Calculated properties

At the DFT (r2SCAN) level, hexagonal Bi2 Cl1 Na6 (space group P6_3/mcm, No. 193) (no spin) shows a V/N of 28.6 A^3/atom.